{"formula": "Ru (0001), bare", "case": "reaction [C2H3O2]* + Ru(chd)(CO)3 → [C2H3O2]Ru(chd)(CO)2* + CO (Ru(chd)(CO)3 = tricarbonyl(1,3-cyclohexadiene)ruthenium) at a full inhibitor layer of acetic acid (bound by AcOH → C2H3O2* + ½ H2; 7.6 per nm²), 1.57 nm² supercell", "xc": "optB88-vdW//r²SCAN+rVV10", "remark": "not checked against measurements", "ΔE_rxn (separated reactants → adsorbed products) [eV]": 1.12, "overall energy change of reaction from isolated reactants to isolated products [eV]": 1.31}